1. MnCoSn4 (C2/m), Fe substitutional on Co, site fraction 1/4: r2SCAN (remark: doubtful) density of states within about 0.4 eV of the Fermi level 0.408 states/eV per atom, spin polarisation near the Fermi level -2.73 %, net spin moment of the cell 0.303 μB, largest spin moment on one atom 3.936 μB
2. Mg2In9Sn (P4/mmm), Ca substitutional on Mg, site fraction 1/4: optPBE-vdW density of states within about 0.4 eV of the Fermi level 0.450 states/eV per atom
3. Ru6Pt (C2/m), neutral Pt vacancy, 35-atom cell: HSEsol density of states within about 0.4 eV of the Fermi level 0.822 states/eV per atom
4. Ca2MnPd3As4 (P-4m2): r2SCAN density of states within about 0.4 eV of the Fermi level 0.350 states/eV per atom, spin polarisation near the Fermi level 2.05 %, largest spin moment on one atom 4.052 μB
5. CaPtSiGe2 (I4mm): HSE06 density of states within about 0.4 eV of the Fermi level 0.263 states/eV per atom
6. Zr5P2S4 (R-3m), C substitutional on P, site fraction 1/6: r2SCAN density of states within about 0.4 eV of the Fermi level 0.351 states/eV per atom
7. Ni5Cu4 (I4/mmm): WC density of states within about 0.4 eV of the Fermi level 1.496 states/eV per atom
8. Pd3Se4 (R-3m), neutral Se vacancy defect (site 1 of 2), cell size N_atoms = 28: HSE06 density of states within about 0.4 eV of the Fermi level 0.381 states/eV per atom
9. Sr2Au3Ag (Cm), neutral Au vacancy defect (site 3 of 3), cell size N_atoms = 24: r2SCAN density of states within about 0.4 eV of the Fermi level 0.313 states/eV per atom
10. Mg3YPd4 (P4/mmm): MS-B86bl density of states within about 0.4 eV of the Fermi level 0.393 states/eV per atom
11. VPt2S4Te2 (P-1): r2SCAN density of states within about 0.4 eV of the Fermi level 0.349 states/eV per atom, spin polarisation near the Fermi level 49.48 %, largest spin moment on one atom 1.610 μB
12. Sr2CaPd4Sb3 (P-4m2), neutral Pd vacancy (site 3 of 3), 30-atom cell: r2SCAN+SOC density of states within about 0.4 eV of the Fermi level 0.442 states/eV per atom
13. orthorhombic CaVO3 (Pnma): LDA density of states within about 0.4 eV of the Fermi level 0.395 states/eV per atom
14. Ba3ScTa2O9 (P-3m1), neutral Ba-on-Ta antisite, 30-atom cell: r2SCAN+rVV10 density of states within about 0.4 eV of the Fermi level 0.206 states/eV per atom
15. ZnPbTi4N2 (P-6m2), neutral Ti vacancy defect (site 1 of 2), cell size N_atoms = 32: r2SCAN+rVV10 density of states within about 0.4 eV of the Fermi level 0.566 states/eV per atom
16. ZrScIr3In2 (Pm): HISS density of states within about 0.4 eV of the Fermi level 0.470 states/eV per atom
17. rock-salt TaC (Fm-3m), Sc substituting for Ta, 1 in 27: HSE06 density of states within about 0.4 eV of the Fermi level 0.233 states/eV per atom
18. TiPd2Sb (P4/mmm): HISS density of states within about 0.4 eV of the Fermi level 0.390 states/eV per atom
19. BaSrGa2Al2 (P4mm), neutral Ga vacancy defect (site 1 of 2), cell size N_atoms = 24: PBEsol density of states within about 0.4 eV of the Fermi level 0.488 states/eV per atom
20. CoSn2 (I4/mcm), Al substitutional on Co, site fraction 1/8: HSE06 density of states within about 0.4 eV of the Fermi level 0.385 states/eV per atom
21. LaTa6Sn6 (P6/mmm): r2SCAN+SOC density of states within about 0.4 eV of the Fermi level 0.336 states/eV per atom
22. Ta3TiV2C6 (P3m1): BLYP density of states within about 0.4 eV of the Fermi level 0.425 states/eV per atom
23. BaCu8P4 (P-1), Zn substitutional on Cu (11-fold site), site fraction 1/16: HSE06 density of states within about 0.4 eV of the Fermi level 0.209 states/eV per atom
24. Ti6Al2C (Fm-3m): PBEsol density of states within about 0.4 eV of the Fermi level 1.067 states/eV per atom, spin polarisation near the Fermi level -4.31 %, largest spin moment on one atom 0.149 μB
25. FeB-type ZrGe, Si substitutional on Ge, site fraction 1/16: HSE06 density of states within about 0.4 eV of the Fermi level 0.232 states/eV per atom
26. Pd5Al2 (P-1), neutral Pd-on-Al antisite defect, cell size N_atoms = 28: PBEsol density of states within about 0.4 eV of the Fermi level 0.477 states/eV per atom
27. Mg2PtSn (P4/mmm): sX-LDA density of states within about 0.4 eV of the Fermi level 0.311 states/eV per atom
28. TiMo2Pt (P42/mmc): PBEsol density of states within about 0.4 eV of the Fermi level 1.118 states/eV per atom
29. CoIn5(1 0 0) (I4/mcm), 10.4 Å thick: HSE06 density of states within about 0.4 eV of the Fermi level 0.432 states/eV per atom
30. NpSbTe (P4/nmm), neutral Te-on-Sb antisite defect, cell size N_atoms = 24: r2SCAN (remark: doubtful: the run may have ended in a false, metastable or unconverged electronic or spin state) density of states within about 0.4 eV of the Fermi level 0.445 states/eV per atom, spin polarisation near the Fermi level 55.45 %, net spin moment of the cell 30.45 μB, largest spin moment on one atom 3.846 μB
31. W3Cr2N5 (P-6m2): r2SCAN density of states within about 0.4 eV of the Fermi level 0.689 states/eV per atom
32. MgIrP (Pnma), neutral H interstitial, 24-atom cell: r2SCAN+SOC density of states within about 0.4 eV of the Fermi level 0.313 states/eV per atom